crystal, symmetry, system, functional, remark, ionisation energy by HSE06 at the most stable face [eV], electron affinity by HSE06 [eV]
Cs2MgTe2, P42/mcm, (100) face, "HSE06, as a correction to r2SCAN+rVV10", -, 3.88, 0.89
HgCdZn(SH)S2Cl, Pm, (001) surface, "HSE06, as a correction to r2SCAN+rVV10", from the mean of two unlike faces, 6.82, 4.30
Mg4W3Mo2N10H2, P63/mmc, (0001) face, "HSE06, as a correction to r2SCAN+rVV10", -, 1.67, 0.58
Lu2Y2C3, I213, (100) face, "HSE06, as a correction to r2SCAN+rVV10", -, 3.32, 2.17